Computed values

Crystal & System & Functional & Remark & Fermi-referenced Cu 2p3/2 XPS binding energy calibrated to a single measured peak [eV] & Cu 2p3/2 CLS relative to the substrate component [eV] \\
\hline
Cu(111) (clean surface) & surface Cu atom (bonded to 9 Cu, and to F of the adsorbate; level with the adsorbate-free surface's top heavy atom; one of 5 alike) beside reacted GeF4 (split into F3Ge (on Cu) and F (on Cu)), coverage 1.14 per nm² & RPBE ΔSCF on r²SCAN+rVV10 geometries & its lab check passed, but had no case like this; other products may be lower & 932.35 & -0.46 \\